[GFN1-xTB (tight binding)] triclinic Nb₂NiS₄ [P-1]: volume = 16.1 Å³ per atom